Simulation summary

Within r²SCAN, Ir2Rh2Ru3V (space group Fmmm) is found to have a bulk modulus K of 324 GPa.
Within r²SCAN, OTi6 (space group P-31m) is found to have a bulk modulus K of 142 GPa.
Within r2SCAN+U, MnNiO3 (space group R3c) is found to have a bulk modulus K of 213 GPa.
Within r²SCAN, SiTi2 (space group I4/mcm) is found to have a bulk modulus K of 149 GPa.